DFT results

isolated neutral F–Pt atom pair, putative electronic ground state by scalar-relativistic r²SCAN -> highest occupied molecular orbital energy at a separation of 0.25 Å -4.19 eV, highest occupied molecular orbital energy at a separation of 0.3 Å -6.47 eV, highest occupied molecular orbital energy at a separation of 0.35 Å -6.24 eV, highest occupied molecular orbital energy at a separation of 0.4 Å -6.07 eV, highest occupied molecular orbital energy at a separation of 0.45 Å -5.91 eV, highest occupied molecular orbital energy at a separation of 0.5 Å -5.59 eV
gas-phase reaction Zr(NMe2)4 → ZrH(NMe2)3 + MeN=CH2 by transition-state theory on PBE0-D3(BJ) (remark: not checked against measurements; the saddle lies below the separated products) -> decadic logarithm of k∞ in s⁻¹ at a temperature of 200 °C -7.0, decadic logarithm of k∞ in s⁻¹ at a temperature of 300 °C -3.4, decadic logarithm of k∞ in s⁻¹ at a temperature of 400 °C -0.9
V_O–S complex near the a-Al2O3/a-InGaZnO4 interface, a-InGaZnO4 side of interface 1, d = 1.5 Å by DFT-r2SCAN (remark: one site in one model; shallow levels aren't counted) -> stable charge state at the VBM of amorphous InGaZnO4 2 e, equilibrium charge state at EF = EC in a-InGaZnO4 0.00 e
isolated neutral N–Hg atom pair, most stable electronic state found, E = 0 for the dissociated atoms by scalar-relativistic Hartree-Fock (remark: not checked against measurements) -> interaction energy ΔE_int at 1.1 Å 41.95 eV, interaction energy ΔE_int at 1.2 Å 27.39 eV, interaction energy ΔE_int at 1.3 Å 18.21 eV, interaction energy ΔE_int at 1.4 Å 12.41 eV, interaction energy ΔE_int at 1.5 Å 8.656 eV, interaction energy ΔE_int at 1.6 Å 5.792 eV
adsorbate-free Al(111), surface Al atom (bonded to 9 Al, and to C of the adsorbate; 0.2 Å above the adsorbate-free surface's top heavy atom) beside intact adsorbed acetic acid, coverage = 0.91/nm2 by r²SCAN+rVV10 -> Al-Al bond length (min) 2.76 Å, Al-Al bond length (max) 3.01 Å, Al–C bond length to the adsorbate 2.10 Å
diamond-cubic Ge, interstitial zinc atom (Zn(i)), uncharged by r²SCAN + T-matrix (remark: not checked against measurements; sensitive to a small gap between the defect's levels) -> ν_res for phonon scattering 3.8 THz
a-InGaZnO4, H atom (of a hydroxyl; nearest O at 0.981 and 2.00 Å; its O has Ga at 1.90 Å (which has 4 O), In at 2.17 Å (5 O)) at interstitial H (charge +1; as a hydroxyl; nearest metals Ga at 2.5 Å, Ga at 2.6 Å, In at 2.6 Å, Ga at 2.9 Å and Zn at 3.1 Å) by LAK on r²SCAN geometries (remark: such values missed their lab check, which had only other elements; a learned potential made the glass) -> NQCC C_Q for ²H 0.246 MHz, quadrupolar asymmetry 0.13
isolated neutral Sc–Y atom pair, most stable electronic state found, E = 0 for the dissociated atoms by scalar-relativistic r²SCAN (remark: not checked against measurements) -> interaction energy ΔE_int at 0.6 Å 834.1 eV, interaction energy ΔE_int at 0.7 Å 511.2 eV, interaction energy ΔE_int at 0.8 Å 319.6 eV, interaction energy ΔE_int at 0.9 Å 200.0 eV, interaction energy ΔE_int at 1 Å 129.1 eV, interaction energy ΔE_int at 1.1 Å 84.50 eV